{"compound": "Ca₂O₅RbTa", "space_group": "Immm", "method": "HSE06", "remark": "doubtful", "directionally averaged hole effective mass (harmonic mean) [m_0]": 2.056}
{"compound": "Na2LaBiSe4", "space_group": "P2/m", "method": "SOGGA11", "directionally averaged hole effective mass (harmonic mean) [m_0]": 0.558}
{"compound": "H₆K₂Pd", "space_group": "Fm3̄m", "method": "r²SCAN+D3(BJ)-ATM", "remark": "doubtful", "directionally averaged hole effective mass (harmonic mean) [m_0]": 2.602}
{"compound": "Si3H12GaN", "space_group": "R3m", "method": "PBEsol+D3(BJ)", "remark": "doubtful", "directionally averaged hole effective mass (harmonic mean) [m_0]": 2.774}
{"compound": "BGaP₂", "space_group": "R3m", "method": "LDA", "remark": "doubtful: the gap is so narrow that the bands may be inverted", "directionally averaged hole effective mass (harmonic mean) [m_0]": 0.259}
{"compound": "FH₂K₂Na", "space_group": "Cm", "method": "PBEsol", "directionally averaged hole effective mass (harmonic mean) [m_0]": 3.695, "Voigt–Reuss–Hill shear modulus [GPa]": 14.41, "E_Hill [GPa]": 35.17, "ω_max(Γ) of the simulation cell [1/cm]": 878.9, "excess enthalpy over a mechanical mixture of P3̄m1 K₃H₂F and P3̄m1 Na₃H₂F [meV/atom]": 30.93, "Poisson's ratio νH in the Hill approximation": 0.220}
{"compound": "Li2AcBS4", "space_group": "I-42m", "method": "AK13", "directionally averaged hole effective mass (harmonic mean) [m_0]": 1.013}
{"compound": "AsGaHK", "space_group": "P3m1", "method": "HLE16", "remark": "doubtful", "directionally averaged hole effective mass (harmonic mean) [m_0]": 0.244}
{"compound": "AlCs₂F₅", "space_group": "P4/mmm", "method": "r²SCAN", "directionally averaged hole effective mass (harmonic mean) [m_0]": 4.171}
{"compound": "KLiMoO₄", "space_group": "I4̄", "method": "LDA", "remark": "doubtful", "directionally averaged hole effective mass (harmonic mean) [m_0]": 4.989}
{"compound": "Mg₃S₄Te₂Zn₃", "space_group": "P3m1", "method": "r²SCAN", "directionally averaged hole effective mass (harmonic mean) [m_0]": 0.450}
{"compound": "CdMgS₂SeZn", "space_group": "C2", "method": "r²SCAN-L", "directionally averaged hole effective mass (harmonic mean) [m_0]": 0.505}
{"compound": "CaClNSr", "space_group": "P3̄m1", "method": "LDA", "directionally averaged hole effective mass (harmonic mean) [m_0]": 3.468, "Voigt–Reuss–Hill shear modulus [GPa]": 40.19, "E_Hill [GPa]": 100.5, "elastic stiffness coefficient c11 [GPa]": 127.1, "elastic stiffness coefficient c12 [GPa]": 42.30}
{"compound": "CsLuTe2", "space_group": "R-3m", "method": "LMBJ", "directionally averaged hole effective mass (harmonic mean) [m_0]": 0.416}
{"compound": "InO₈Sc₃Zn₂", "space_group": "R3̄m", "method": "r²SCAN", "remark": "doubtful", "directionally averaged hole effective mass (harmonic mean) [m_0]": 1.630}
{"compound": "AsRhTi", "space_group": "F4̄3m", "method": "r²SCAN", "directionally averaged hole effective mass (harmonic mean) [m_0]": 0.543}
{"compound": "Sr6SSe3Te2", "space_group": "C2/m", "method": "vdW-DF-C09", "directionally averaged hole effective mass (harmonic mean) [m_0]": 0.412}
{"compound": "Zn2OS", "space_group": "I-42d", "method": "r²SCAN", "directionally averaged hole effective mass (harmonic mean) [m_0]": 0.549}
{"compound": "InLa₂N₅Sc₂", "space_group": "R3m", "method": "r²SCAN", "remark": "doubtful", "directionally averaged hole effective mass (harmonic mean) [m_0]": 0.880}
{"compound": "CuInGa4Se8", "space_group": "P-42m", "method": "r²SCAN+rVV10", "directionally averaged hole effective mass (harmonic mean) [m_0]": 1.080}
{"compound": "Ag₂I₄Zn", "space_group": "I4̄", "method": "MN15-L", "directionally averaged hole effective mass (harmonic mean) [m_0]": 0.567}
{"compound": "BrCClP₂Sr₂", "space_group": "Cm", "method": "LDA", "directionally averaged hole effective mass (harmonic mean) [m_0]": 0.596}
{"compound": "Cd₂HgTe₄Zn", "space_group": "P3m1", "method": "r²SCAN", "directionally averaged hole effective mass (harmonic mean) [m_0]": 0.157}
{"compound": "OSSb₂Te", "space_group": "C2/m", "method": "r²SCAN+D3(BJ)-ATM", "directionally averaged hole effective mass (harmonic mean) [m_0]": 0.353}